Simulation summary

With r2SCAN, we obtain for LuThPt₂ [Amm2, #38] a small-sphere absorption in water over the 400–700 nm range of 17 μm²/μm³ and a small-sphere absorption in water over the 700–1350 nm range of 6.6 μm²/μm³.

Calculations on SrPb₂Sb₂ [R3̄m, #166] with r2SCAN+rVV10 yield a small-sphere absorption in water over the 400–700 nm range of 6.5 μm²/μm³ and a small-sphere absorption in water over the 700–1350 nm range of 1.7 μm²/μm³.

Calculations on LaPtAl₂Ge [I4mm, #107] with r2SCAN yield a small-sphere absorption in water over the 400–700 nm range of 14 μm²/μm³ and a small-sphere absorption in water over the 700–1350 nm range of 5.0 μm²/μm³.

Calculations on LiBa₂Pb₆ [Fm3̄m, #225] with r2SCAN yield a small-sphere absorption in water over the 400–700 nm range of 13 μm²/μm³ and a small-sphere absorption in water over the 700–1350 nm range of 3.7 μm²/μm³.

With r2SCAN+rVV10, we obtain for Ba₂Zn₂SnAs₄ [C2/m, #12] a small-sphere absorption in water over the 400–700 nm range of 12 μm²/μm³ and a small-sphere absorption in water over the 700–1350 nm range of 4.3 μm²/μm³.

With r2SCAN, we obtain for Nb2Co2Pt [P4/mbm] a small-sphere absorption in water over the 400–700 nm range of 7.6 μm²/μm³ and a small-sphere absorption in water over the 700–1350 nm range of 3.6 μm²/μm³.

Calculations on BaPdAgSn₂ [P4/nmm, #129] with r2SCAN yield a small-sphere absorption in water over the 400–700 nm range of 33 μm²/μm³ and a small-sphere absorption in water over the 700–1350 nm range of 6.0 μm²/μm³.

With r2SCAN, we obtain for Mn₂Ni [I4₁/amd, #141] a small-sphere absorption in water over the 400–700 nm range of 10 μm²/μm³ and a small-sphere absorption in water over the 700–1350 nm range of 3.7 μm²/μm³.